First-principles data

Crystal & Space group & System & Theory & Remark & Result \\
\hline
Sc3Ag2 & P-3m1 & - & HSE06 & - & DOS near EF (about ±0.2 eV) 0.727 states/eV per atom \\
NbSiP & P4/nmm & +1.5% shear, axes [001] and [110] & HSE06 & - & DOS near EF (about ±0.2 eV) 0.166 states/eV per atom; strain energy 0.306 meV per atom; σ_shear 0.471 GPa \\
InSnSb2 & Cmmm & - & HISS & - & DOS near EF (about ±0.2 eV) 0.506 states/eV per atom; average band velocity magnitude at EF 8.480 10⁵ m/s \\
Pd3FeCu2 & P4/mmm & - & MS-B86bl & - & DOS near EF (about ±0.2 eV) 0.412 states/eV per atom; spin polarisation of the electronic states near the Fermi level -46.93 %; maximum spin magnetic moment on a single atom 3.342 μB \\
Pd5In & P-62m & in the Ag5In lattice & optB88-vdW & - & DOS near EF (about ±0.2 eV) 1.026 states/eV per atom \\
antiperovskite Co3ZnC & - & - & GGA-PBEsol & - & DOS near EF (about ±0.2 eV) 0.793 states/eV per atom; spin polarisation of the electronic states near the Fermi level -50.70 %; maximum spin magnetic moment on a single atom 0.364 μB \\
AuIn2Sn2Sb & R-3m & - & r²SCAN & doubtful & DOS near EF (about ±0.2 eV) 0.383 states/eV per atom \\
PbSi4C2Ge3 & Imm2 & - & LAK & - & DOS near EF (about ±0.2 eV) 0.122 states/eV per atom \\
Ti5Fe & P4/mmm & - & revTPSS & - & DOS near EF (about ±0.2 eV) 1.213 states/eV per atom \\
D022 niobium trialuminide & I4/mmm & -2.4% (110) biaxial strain, out-of-plane dimension fixed & HSE06 & - & DOS near EF (about ±0.2 eV) 0.111 states/eV per atom; strain energy 22.01 meV per atom; average in-plane stress (tensile positive) -9.902 GPa \\
BaGa2Si2 & P-3m1 & - & HISS+SOC & - & DOS near EF (about ±0.2 eV) 0.093 states/eV per atom \\
MgPt2Al & P4/mmm & - & GGA-PBEsol & - & DOS near EF (about ±0.2 eV) 0.238 states/eV per atom; VRH shear modulus G 76.06 GPa; polycrystalline Young's modulus (Hill) 199.2 GPa; second-order elastic constant C11 258.9 GPa; second-order elastic constant C12 123.0 GPa; second-order elastic constant C13 144.6 GPa \\